Calculated properties

Task: estimate the DFT-r2SCAN result for SrSi4O9 in P321.
Answer: net magnetic moment 0.00 μB per atom

Task: estimate the DFT-r2SCAN result for TaPd3Au4 in P4mm.
Answer: net magnetic moment 0.00 μB per atom

Task: estimate the r2SCAN+rVV10 result for Os2TiSi (osmium titanium silicide) in Fm-3m.
Answer: net magnetic moment 0.00 μB per atom

Task: estimate the DFT-r2SCAN result for Zr3Be2Si2Bi2 in P-3m1.
Answer: net magnetic moment 0.00 μB per atom

Task: estimate the r2SCAN+rVV10 result for Li4CuGa2SbS8 in Pmn2_1.
Answer: net magnetic moment 0.00 μB per atom

Task: estimate the r2SCAN+rVV10 result for KAlTeSe in C2/c.
Answer: net magnetic moment 0.00 μB per atom

Q: What does r2SCAN+U give for LiNd3CuTa(Te2O6)(SO4)4(TeO3)2 in P1 (remark: 4f moments left out)?
A: The net magnetic moment is 0.00 μB per atom.

Q: What does DFT-r2SCAN give for the Hf-Zr-Ni compound Hf2ZrNi2 in C2/m?
A: The net magnetic moment is 0.00 μB per atom.

Q: What does DFT-r2SCAN give for La3GaN (lanthanum gallium nitride) in Pm-3m?
A: The net magnetic moment is 0.00 μB per atom.

Task: estimate the DFT-r2SCAN result for La3Cu4Si4 (lanthanum copper silicide) in Immm.
Answer: net magnetic moment 0.00 μB per atom

Q: What does DFT-r2SCAN give for Y2Hf2N3 in R-3m?
A: The net magnetic moment is 0.00 μB per atom.

Task: estimate the DFT-r2SCAN result for ScGaSiO5 in Pnma.
Answer: net magnetic moment 0.00 μB per atom